Crystal	System	Method	Remark	ΔEB(Ga 1s, initial state) with respect to the pristine-film Ga average [eV]	Change in the atom's initial-state Ga 1s binding energy on introducing the defect [eV]
amorphous In-Ga-Zn oxide (In:Ga:Zn = 3:2:1)	Ga atom (bonded to 4 O; 2.47 Å from the defect) at interstitial H (charge +1; as a hydroxyl; nearest metals Ga at 2.5 Å, In at 2.7 Å, Zn at 2.8 Å, Ga at 3.1 Å and In at 3.1 Å)	r2SCAN	not checked against measurements; a learned potential made the glass; includes a lasting rearrangement of the glass; without the cell's charged background, about 0.2 eV higher per unit of positive charge; with the core hole its sign may differ	0.55	0.30
gallium zinc oxide (amorphous, 1 Ga per 1 Zn)	Ga atom (bonded to 4 O; 3.62 Å from the defect) at an O vacancy holding one H (charge -1; as H on metal; the missing O was bonded to 1 Ga and 3 Zn; nearest metals Zn at 1.7 Å, Zn at 1.9 Å, Ga at 2.2 Å, Zn at 2.6 Å and Ga at 3.2 Å)	r2SCAN	not checked against measurements; a learned potential made the glass; metals trap two of the electrons; without the cell's charged background, about 0.2 eV higher per unit of positive charge; with the core hole its sign may differ	0.09	-0.19
gallium zinc oxide (amorphous, 2 Ga per 1 Zn)	Ga atom (bonded to 5 O; 2.51 Å from the defect) at an O vacancy holding one H (charge +1; as H on metal; the missing O was bonded to 3 Ga; nearest metals Ga at 1.6 Å, Ga at 2.7 Å, Ga at 3.2 Å, Ga at 3.4 Å and Zn at 3.4 Å)	r2SCAN	not checked against measurements; a learned potential made the glass; without the cell's charged background, about 0.2 eV higher per unit of positive charge; with the core hole its sign may differ	0.43	0.35
amorphous mixed oxide of indium, gallium and zinc in the atomic proportions 2:3:1	Ga atom (with a share of the trapped electrons; neighbours O at 1.87, 1.92 and 1.96 Å; nearest metal In at 3.07 Å; 1.59 Å from the defect) at an O vacancy (charge 0; the missing O was bonded to 2 In and 2 Ga; nearest metals Ga at 1.6 Å, In at 2.0 Å, In at 2.2 Å, Ga at 2.2 Å and Zn at 3.5 Å)	r2SCAN	not checked against measurements; a learned potential made the glass; with the core hole its sign may differ	0.67	0.13
amorphous mixed oxide of indium, gallium and zinc in the atomic proportions 2:1:2	Ga atom (bonded to 5 O; to 4 O without the defect; 3.13 Å from the defect) at interstitial H (charge +1; as a hydroxyl; nearest metals Zn at 2.4 Å, Zn at 2.5 Å, Zn at 2.5 Å, In at 2.6 Å and In at 3.0 Å)	r2SCAN	not checked against measurements; a learned potential made the glass; includes a lasting rearrangement of the glass; without the cell's charged background, about 0.2 eV higher per unit of positive charge; with the core hole its sign may differ	-0.02	-0.10
amorphous In-Ga-Zn oxide (In:Ga:Zn = 1:4:1)	Ga atom (bonded to 4 O; 3.80 Å from the defect) at an O vacancy holding one H (charge +1; as H on metal; the missing O was bonded to 1 In, 1 Ga and 1 Zn; nearest metals Ga at 1.9 Å, In at 2.1 Å, Zn at 2.2 Å, Ga at 3.5 Å and Zn at 3.6 Å)	r2SCAN	not checked against measurements; a learned potential made the glass; without the cell's charged background, about 0.2 eV higher per unit of positive charge; with the core hole its sign may differ	0.20	0.04
amorphous Ga2O3	Ga atom (with a share of the trapped electrons; neighbours O at 1.93, 1.94 and 2.18 Å; nearest metal Ga at 2.45 Å; 2.33 Å from the defect) at an O vacancy (charge 0; the missing O was bonded to 3 Ga; nearest metals Ga at 2.1 Å, Ga at 2.1 Å, Ga at 2.3 Å, Ga at 3.0 Å and Ga at 3.2 Å)	r2SCAN	not checked against measurements; a learned potential made the glass; with the core hole its sign may differ	0.44	0.01
indium gallium oxide (amorphous, 1 In per 5 Ga)	Ga atom (bonded to 4 O; 3.07 Å from the defect) at an O vacancy (charge 0; the missing O was bonded to 4 Ga; nearest metals Ga at 1.9 Å, Ga at 1.9 Å, Ga at 2.4 Å, Ga at 2.8 Å and Ga at 3.1 Å)	r2SCAN	not checked against measurements; a learned potential made the glass; includes a lasting rearrangement of the glass; with the core hole its sign may differ	0.33	-0.09
amorphous In-Ga oxide (In:Ga = 1:2)	Ga atom (bonded to 5 O; 3.33 Å from the defect) at an O vacancy (charge +2; the missing O was bonded to 2 In and 1 Ga; nearest metals In at 2.1 Å, Ga at 2.2 Å, In at 2.5 Å, In at 2.9 Å and In at 3.1 Å)	r2SCAN	not checked against measurements; a learned potential made the glass; includes a lasting rearrangement of the glass; without the cell's charged background, about 0.2 eV higher per unit of positive charge; with the core hole its sign may differ	0.33	0.32
amorphous mixed oxide of indium, gallium and zinc in the atomic proportions 1:2:1	Ga atom (bonded to 4 O; 3.61 Å from the defect) at interstitial H (charge +1; as a hydroxyl; nearest metals Ga at 2.4 Å, Ga at 2.5 Å, Zn at 2.9 Å, In at 3.1 Å and Ga at 3.2 Å)	r2SCAN	not checked against measurements; a learned potential made the glass; without the cell's charged background, about 0.2 eV higher per unit of positive charge; with the core hole its sign may differ	-0.29	0.10
gallium zinc oxide (amorphous, 5 Ga per 1 Zn)	Ga atom (bonded to 4 O; 2.66 Å from the defect) at interstitial H (charge -1; as a hydroxyl; nearest metals Ga at 2.2 Å, Zn at 2.5 Å, Ga at 2.5 Å, Ga at 2.7 Å and Ga at 3.1 Å)	r2SCAN	not checked against measurements; a learned potential made the glass; metals trap two of the electrons; includes a lasting rearrangement of the glass; without the cell's charged background, about 0.2 eV higher per unit of positive charge; with the core hole its sign may differ	-0.17	-0.19
amorphous mixed oxide of indium, gallium and zinc in the atomic proportions 1:3:6	Ga atom (bonded to 4 O; 3.51 Å from the defect) at an O vacancy holding one H (charge +1; as H on metal; the missing O was bonded to 1 Ga and 3 Zn; nearest metals Zn at 1.6 Å, Ga at 2.3 Å, Zn at 2.5 Å, Ga at 3.0 Å and Zn at 3.2 Å)	r2SCAN	not checked against measurements; a learned potential made the glass; without the cell's charged background, about 0.2 eV higher per unit of positive charge; with the core hole its sign may differ	-0.11	-0.30
gallium zinc oxide (amorphous, 1 Ga per 2 Zn)	Ga atom (bonded to 4 O; 3.35 Å from the defect) at an O vacancy holding one H (charge -1; as H on metal; the missing O was bonded to 1 Ga and 3 Zn; nearest metals Ga at 1.7 Å, Zn at 1.9 Å, Zn at 2.1 Å, Zn at 2.3 Å and Ga at 3.5 Å)	r2SCAN	not checked against measurements; a learned potential made the glass; metals trap two of the electrons, and in HSE06 such forms are almost never as stable as charge +1; without the cell's charged background, about 0.2 eV higher per unit of positive charge; with the core hole its sign may differ	0.11	-0.19
amorphous In-Ga-Zn oxide (In:Ga:Zn = 1:1:2)	Ga atom (neighbours O at 1.83, 1.84 and 1.85 Å; H at 1.62 Å; nearest metal Ga at 3.08 Å; 1.62 Å from the defect) at an O vacancy with one H 3.1 Å away (charge -1; as H on metal; the missing O was bonded to 2 Ga and 1 Zn; the metals nearest to the vacant site are In at 1.8 Å, Zn at 2.1 Å, Ga at 2.7 Å, In at 3.0 Å and Ga at 3.1 Å)	r2SCAN	not checked against measurements; a learned potential made the glass; it may ionize in a larger cell; metals trap two of the electrons, and in HSE06 such forms are almost never as stable as charge +1; without the cell's charged background, about 0.2 eV higher per unit of positive charge; with the core hole its sign may differ	0.00	0.36
a-InGaZnO4 at a low density of 4.75 g/cm³	Ga atom (bonded to 4 O; 3.83 Å from the defect) at an O vacancy holding one H (charge +1; as H on metal; the missing O was bonded to 2 In and 1 Ga; nearest metals Ga at 1.7 Å, In at 2.2 Å, In at 2.3 Å, Ga at 3.0 Å and Zn at 3.1 Å)	r2SCAN	not checked against measurements; a learned potential made the glass; without the cell's charged background, about 0.2 eV higher per unit of positive charge; with the core hole its sign may differ	0.06	-0.09
amorphous In-Ga oxide (In:Ga = 1:1)	Ga atom (bonded to 4 O; 2.63 Å from the defect) at an O vacancy with one H 3.2 Å away (charge -1; as H on metal; the missing O was bonded to 1 In and 2 Ga; the metals nearest to the vacant site are In at 1.7 Å, Ga at 1.7 Å, Ga at 2.2 Å, Ga at 2.6 Å and Ga at 3.5 Å)	r2SCAN	not checked against measurements; a learned potential made the glass; metals trap two of the electrons, and in HSE06 such forms are almost never as stable as charge +1; includes a lasting rearrangement of the glass; without the cell's charged background, about 0.2 eV higher per unit of positive charge; with the core hole its sign may differ	-0.13	0.05